wurtzite AlP (space group P63mc, #186) by GFN1-xTB (tight binding) -> mean atomic volume 21.5 Å3/atom
TaVN2 (space group P-6m2, #187) by DFT (PBE) -> mean atomic volume 9.9 Å3/atom